Calculated properties

- cubic WO<sub>3</sub> (Pm-3m), neutral interstitial lithium, supercell size: 32 atoms: r2SCAN largest atomic shift in the host crystal 0.035 Å
- trigonal In<sub>2</sub>AlP<sub>2</sub>As (P3m1): PBEsol lowest Γ-point phonon frequency excluding acoustic modes (imaginary reported as negative) 44.55 cm^-1
- WNbO4 (P-6m2): optB86b-vdW (remark: doubtful) electronic DOS in a window of about ±0.4 eV centered on the Fermi energy 0.328 states/eV per atom
- rhombohedral Ga<sub>2</sub>NP (R3m): PBE a 3.561 Å, lattice parameter c 17.66 Å
- CaZnMn4Se8 (F-43m): vdW-DF (remark: not the ground state) magnetic moment per atom 1.14 μB/atom
- stolzite (PbWO<sub>4</sub>): WC computed bandgap 3.02 eV [observed: band gap = 3.9 eV (scheelite)]
- B32 LiZn(111) surface, thickness t = 17.8 Å: PBE+D3(BJ) (remark: doubtful: the k-mesh, or the interpolation on it, may be too coarse) electronic DOS in a window of about ±0.2 eV centered on the Fermi energy 0.353 states/eV per atom
- tetragonal WSi<sub>2</sub>(001) surface, thickness t = 15.6 Å: PBE workfunction 4.49 eV [observed: WSi2 (I4/mmm): work function = 4.62 eV]
- trigonal PbSi<sub>5</sub>(11-20) surface (P3m1), thickness t = 8.0 Å: PBEsol surface energy γ 1.06 J/m²
- HfZrN2 (Pmmn), (100) surface, 9.4 Å film: r2SCAN workfunction 3.95 eV
- Nb2CN (R-3m), (11-20) surface, 4.7 Å film: PBEsol mean nearest-neighbor separation 2.136 Å, slab thickness between the outermost nuclei 3.167 Å, shortest interatomic distance 2.075 Å
- Mg3Pt2Al (Fd-3m), Au substituting for Pt, 1 in 8: revTPSS electronic DOS in a window of about ±0.4 eV centered on the Fermi energy 0.363 states/eV per atom
- monoclinic ZrGeSi(001) surface (C2/c), thickness t = 11.3 Å: PBEsol computed bandgap 0.00 eV
- trigonal In<sub>5</sub>GaP<sub>6</sub> (P3m1): PBE C<sub>13</sub> 32.73 GPa, C<sub>33</sub> 122.0 GPa, C<sub>44</sub> 29.46 GPa, Hill-averaged Poisson ratio 0.271, empirical Vickers hardness estimate 5.007 GPa
- orthorhombic Sc<sub>5</sub>InN<sub>6</sub> (Cmmm), neutral missing scandium atom (site 3 of 3), supercell size: 24 atoms: PBE (remark: doubtful: the moment doesn't fit the electron count, so bands are partly filled on this k-mesh) computed largest gap near E<sub>F</sub> 0.518 eV, computed E<sub>gap</sub> (HOMO-LUMO) 0.000 eV
- Mg6CuSb (Amm2), Cd substituting for Mg (next to 2 Cu and 10 Mg), 16.7% Cd: r2SCAN a 4.870 Å, b-axis length 6.194 Å, lattice parameter c 10.99 Å, doped-site bond distance d<sub>avg</sub>, averaged over the 12 nearest neighbours 3.098 Å, relative change in volume per atom -2.592 %
- orthorhombic CuAg<sub>2</sub>TaS<sub>2</sub>Te<sub>2</sub> (Cmm2): PET-OMat-S (machine-learned potential) bulk modulus B 25 GPa
- monoclinic TiSiC<sub>2</sub> (Cm), arsenic on the carbon site (site 3 of 10), sublattice concentration 1/20: PBEsol (remark: doubtful: the moment doesn't fit the electron count, so bands are partly filled on this k-mesh) total magnetic moment per cell 0.893 μ_B, largest on-site spin moment 0.174 μ_B
- hexagonal Cr<sub>2</sub>SbTe(11-20) surface (P-6m2), thickness t = 4.0 Å: LDA (remark: doubtful: it includes the strain energy of another functional's geometry) surface energy γ 0.76 J/m²
- tetragonal TiCrN<sub>2</sub>(110) surface (P4/mmm), thickness t = 4.2 Å: SevenNet-0 (machine-learned potential) surface energy γ 1.03 J/m²
- Ca6AuMg (C2/m), (100) surface, 17.7 Å film: PBEsol electronic DOS in a window of about ±0.2 eV centered on the Fermi energy 0.897 states/eV per atom
- dhcp Co(0001) surface (P6<sub>3</sub>/mmc), thickness t = 13.9 Å: PBE computed bandgap 0.00 eV [observed: bulk Co (A1, Fm-3m): band gap = 0 eV (metallic, no gap)]
- GaAs, (110) surface slab, film thickness ~10 Å: PBE ionization potential (IP) 4.94 eV
- AlAs(110) surface, thickness t = 6.0 Å: vdW-DF electron affinity 4.64 eV [observed: AlAs (zincblende, F-43m): electron affinity = 3.5 eV (298 K)]